{"compound": "methylated amorphous SiO2 (a model of SiOCH), with 2.8 Si-CH3 and 1.4 OH per nm², carrying the product of O-H* + CoCp2 → O-Co(C5H5)* + CpH", "system": "reaction Co(C5H5)* + H2 → CoH(C5H5)* + H* (with that H on an atom that held the fragment), 1.45 nm² surface unit cell", "method": "HSE06-D3(BJ)//r2SCAN+rVV10", "remark": "not checked against measurements; a spin crossing wasn't calculated; one patch of a glass that a learned potential made; the precursor's own reaction is doubtful; the slab may have a lower form", "activation barrier from the adsorbed state [eV]": 0.73, "apparent barrier (transition state vs. separated reactants) [eV]": 0.91}
{"compound": "clean Cu(111)", "system": "reaction Ru(acac)2(CO)2 → C12H13O6Ru* + H* (by C-H scission; Ru(acac)2(CO)2 = bis(acetylacetonato)dicarbonylruthenium), 1.48 nm² surface unit cell", "method": "RPBE//r2SCAN+rVV10", "remark": "r2SCAN+rVV10 missed its lab check on barriers; the adsorbed molecule has a nearly broken bond", "activation barrier from the adsorbed state [eV]": 1.77}
{"compound": "TiN(111), with a full layer of O in the places of the next N, and H on one O in three, carrying the product of O-H* + CoCp2 → O-Co(C5H5)* + CpH", "system": "reaction Co(C5H5)* + H2 → CoH(C5H5)* + H* (with that H on an atom that held the fragment), 0.93 nm² surface unit cell", "method": "optB88-vdW//r2SCAN+rVV10", "remark": "not checked against measurements; the precursor's own reaction is doubtful; the reference surface isn't in its lowest form", "activation barrier from the adsorbed state [eV]": 0.55, "apparent barrier (transition state vs. separated reactants) [eV]": 0.41, "reaction energy with the products still adsorbed, referenced to the separated reactants [eV]": 0.21}
{"compound": "clean W(110)", "system": "reaction Mo(C6H6)2 → C12H11Mo* + H* (by C-H scission) at a full inhibitor layer of aniline (bound by aniline → C6H6N* + ½ H2; 2.7 per nm²), 1.48 nm² surface unit cell", "method": "optB88-vdW//r2SCAN+rVV10", "remark": "not checked against measurements; the inhibitors move aside, over an unknown barrier", "activation barrier from the adsorbed state [eV]": 1.52}
{"compound": "amorphous Si3N4 with 4.3 F and 4.3 NH per nm²", "system": "reaction Ru(PhEt)(Et-chd) → Ru(PhEt)* + Et-chd (Ru(PhEt)(Et-chd) = (1-ethyl-1,4-cyclohexadiene)(ethylbenzene)ruthenium), 1.16 nm² cell", "method": "HSE06-D3(BJ)//r2SCAN+rVV10", "remark": "r2SCAN+rVV10 missed its lab check on barriers; a higher saddle may lie on the way; a lower path may exist; an approximate top, which may be no true saddle; crowded by its periodic images; its edge-sharing tetrahedra may be unusually reactive; one patch of a glass that a learned potential made; the slab has a lower form", "activation barrier from the adsorbed state [eV]": 2.04}
{"compound": "a-HfO2 slab with 6.7 surface OH per nm²", "system": "reaction C2H5S* + H2O → EtSH + OH* at a full inhibitor layer of ethanethiol (bound by EtSH + OH* → C2H5S* + H2O; 3.3 per nm²), 1.19 nm² surface unit cell", "method": "rev-vdW-DF2//r2SCAN+rVV10", "remark": "r2SCAN+rVV10 missed its lab check on layers' densities and losses; one patch of a glass that a learned potential made; the reference surface relaxed to a lower form; the saddle may be that of another motion", "activation barrier from the adsorbed state [eV]": 0.64, "apparent barrier (transition state vs. separated reactants) [eV]": 0.07}
{"compound": "clean Mo(110)", "system": "reaction Hf(MeCp)2Me2 → Hf(MeCp)Me2* + MeCp* (Hf(MeCp)2Me2 = dimethylbis(methylcyclopentadienyl)hafnium), 1.12 nm² surface unit cell", "method": "rev-vdW-DF2//r2SCAN+rVV10", "remark": "r2SCAN+rVV10 missed its lab check on barriers; a higher saddle may lie on the way; crowded by its periodic images; the adsorbed molecule has a nearly broken bond; the saddle covers only part of the step; the saddle may be that of another motion", "activation barrier from the adsorbed state [eV]": 0.06}
{"compound": "Si0.5Ge0.5(100) with OH on each dimer's Si and H on its Ge, on alternate sides of the row", "system": "reaction MoF6 → MoF6* (in which the surface's Si-Ge bond parts), 1.22 nm² surface unit cell", "method": "HSE06-D3(BJ)//r2SCAN+rVV10", "remark": "r2SCAN+rVV10 missed its lab check on barriers; a spin crossing wasn't calculated; an electron probably moves on adsorption; its electronic state is in doubt; one random arrangement of the alloy; the path was followed in a higher electronic state", "activation barrier from the adsorbed state [eV]": 0.39}
{"compound": "amorphous Al2O3 with 7.2 OH per nm²", "system": "reaction C5H7O2* + H2O → Hacac + OH* at a full inhibitor layer of acetylacetone (enol) (bound by Hacac + OH* → C5H7O2* + H2O; 3.6 per nm²), 1.11 nm² cell", "method": "HSE06-D3(BJ)//r2SCAN+rVV10", "remark": "r2SCAN+rVV10 missed its lab check on layers' densities and losses; one patch of a glass that a learned potential made; the slab has a lower form; the top comes before the co-reactant splits", "activation barrier from the adsorbed state [eV]": 1.35, "apparent barrier (transition state vs. separated reactants) [eV]": 0.56}
{"compound": "Si(100)-(2×1), with one H on each dimer atom", "system": "reaction MoO2(acac)2 → MoO2(acac)* + acac* (opening one of the surface's Si-Si bonds; MoO2(acac)2 = bis(acetylacetonato)dioxomolybdenum), 2.36 nm² cell", "method": "optB88-vdW//r2SCAN+rVV10", "remark": "r2SCAN+rVV10 missed its lab check on barriers; a higher saddle may lie on the way; an unconfirmed saddle", "activation barrier from the adsorbed state [eV]": 1.62, "apparent barrier (transition state vs. separated reactants) [eV]": 0.61}
{"compound": "clean Ru(0001)", "system": "reaction 2 SiC4H11O3* → SiC4H12O3* + C4H9 + SiHO3* at a full inhibitor layer of butyltrihydroxysilane (bound by Si(nBu)(OH)3 → SiC4H11O3* + ½ H2; 5.1 per nm²), 1.57 nm² surface unit cell", "method": "RPBE//r2SCAN+rVV10", "remark": "r2SCAN+rVV10 missed its lab check on layers' densities and losses", "activation barrier [eV]": 2.45}